Simulation summary

AlGaBaTe$_{4}$(100) slab (P4/nbm), 16.8 Å thick film
functional: HSE12
conduction band minimum below the vacuum level: 3.79 eV

vacancy-ordered double perovskite potassium hexachlorotitanate(IV), (111)-oriented surface, 22.5 Å thick film
functional: DFT (LDA)
conduction band minimum below the vacuum level: 4.85 eV

Al$_{2}$Ga$_{3}$BAs$_{6}$ (C2)
functional: WC
remark: doubtful: it includes the strain energy of another functional's geometry
formation energy per atom: -0.24 eV per atom

L12 Ni$_{3}$Mn (Pm-3m)
functional: DFT-PBEsol
N(E) within ~0.2 eV of E$_{F}$: 1.125 states/eV per atom
mean carrier speed at the Fermi energy: 2.224 10⁵ m/s
spin polarization around the Fermi energy: 13.79 %
maximum atom-resolved spin moment: 3.049 μB
observed: ordered moment 3.18 μB (for Mn, ordered alloy, average Mn moment)